Calculated properties

In₂GeBr₂I₂ [C2/m] by DFT-PBEsol -> hole effective mass m_h* harmonically averaged over directions 0.398 m₀, G_VRH 8.02 GPa, Young's modulus (Voigt–Reuss–Hill average) 21.24 GPa, Hill-averaged Poisson ratio 0.324, longitudinal sound velocity v_l (polycrystalline) 2.450 km s⁻¹
RaTe₃ [P-42₁m] by mBEEF (remark: doubtful) -> hole effective mass m_h* harmonically averaged over directions 1.295 m₀
BaCa₂S₃ [P-3m1] by DFT-r2SCAN -> hole effective mass m_h* harmonically averaged over directions 0.589 m₀
Ag₂ScF₅ [Immm] by DFT-PBEsol -> hole effective mass m_h* harmonically averaged over directions 2.761 m₀
InGa₄P₅ [Imm2] by DFT-HSE06 -> hole effective mass m_h* harmonically averaged over directions 0.267 m₀
Ba₂ZrMnO₆ [Fm-3m] by DFT-PBEsol (remark: not the ground state; doubtful) -> hole effective mass m_h* harmonically averaged over directions 3.417 m₀
YAgSe2 [P3m1] by DFT-PBEsol -> hole effective mass m_h* harmonically averaged over directions 0.397 m₀, G_VRH 15.60 GPa, Young's modulus (Voigt–Reuss–Hill average) 43.21 GPa, elastic stiffness c11 96.47 GPa, elastic stiffness c12 48.28 GPa, elastic stiffness c13 46.82 GPa
Cs₄Si₂As₃P [Cm] by r²SCAN+D4 -> hole effective mass m_h* harmonically averaged over directions 0.784 m₀